Computed values

| Crystal | Case | Method | Remark | Shortest Si–Si bond length [Å] | Longest Si-Si bond distance [Å] | Si–I(ads) bond length [Å] |
|---|---|---|---|---|---|---|
| dimerized Si(100) (2×1) with a monolayer of Cl, one on each dimer atom | surface Si atom (bonded to 3 Si, and to I of the adsorbate; 1.9 Å below the adsorbate-free surface's top heavy atom) beside reacted SiH2I2 (split into ClH2ISi (with Cl from the slab, with no bond to the surface) and I (on Si)), coverage 0.85 per nm² | r2SCAN+rVV10 | other products may be lower | 2.36 | 2.42 | 2.45 |